First-principles data

At the HSE06 level, La₂Zn₂AsSbO₂ [P4mm] (+1.6% (001) biaxial strain) shows a calculated minimum direct band gap of 0.789 eV, an elastic strain energy of 4.905 meV/atom and a mean biaxial stress (tension positive) of 2.355 GPa.
At the r2SCAN level, LiZnPO₄ (lithium zinc phosphate) [I4̄] shows a length of lattice vector a of 4.716 Å, a cell length c of 7.408 Å, a ρ_calc of 3.372 g/cm³ and an average nearest-neighbor distance of 1.664 Å.
At the SevenNet-l3i5 (machine-learned potential) level, Mg₃TaNb₂Pt₆ [Cmmm] shows a v_t (polycrystal) of 1.789 km s⁻¹ and an elastic Debye temperature θ_D of 234.6 K.
According to PBEsol, TaNb₃As₂P₂ [Cm] (-1.2% (001) biaxial strain) has a volume of 16.1 Å3/atom.
At the PBEsol level, Mg2Cd3SSe4 [R3m] (-1.5% biaxial strain in the (0001) plane) (remark: doubtful) shows a ⟨ε_∞⟩ of 6.214 and a directionally averaged long-wavelength refractive index of 2.493.
At the r2SCAN level, HfZrTiSeS₅ [Cm] shows a directionally averaged hole effective mass (harmonic mean) of 0.314 m₀.
At the LDA level, RhAlBr₆ [C2] shows a calculated band gap of 1.52 eV.
According to LDA, SrLaAu₂P₂ [P3̄m1] has a volume of 21.7 Å3/atom.
At the SOGGA11 level, BaCaCuAl [R3m] shows a volume of 38.8 Å3/atom.
At the PBEsol level, LiCuS [P-6m2] shows a lowest optical phonon frequency at Γ (imaginary shown as negative) of 129.7 cm^-1.
According to LDA, CuAl [P4/mmm] has an electronic DOS in a window of about ±0.2 eV centered on the Fermi energy of 0.303 states/eV per atom and an average Fermi velocity of 8.912 10⁵ m/s.
At the r2SCAN level, Cs₂BeO₂ [I4/mmm] shows a heat of formation of -1.91 eV atom⁻¹.